DFT results

Crystal; Symmetry; Functional; Result
weberite-type Gd3NbO7; Cmcm, No. 63; DFT-r2SCAN; magnetisation 0.55 T
LaYPt2Ge4; Immm; DFT-r2SCAN; "interband ε2 (0.5 eV) 34; interband ε2 (0.75 eV) 28; interband ε2 (1 eV) 16; interband ε2 (1.25 eV) 18; interband ε2 (1.5 eV) 19; interband ε2 (2 eV) 18"
rubidium copper mercury fluoride Rb2CuHgF6; I4/mmm, No. 139; DFT-r2SCAN; formation energy -2.28 eV/atom
scandium copper oxide Sc3CuO; Cmcm, No. 63; DFT-r2SCAN; "elastic constant (C44) 47.5 GPa; elastic constant (C55) 71.2 GPa; elastic constant (C66) 49.8 GPa"